formula; symmetry; functional; net magnetic moment [μB/atom]
Cs2MoF6; P-3m1; vdW-DF2; 0.22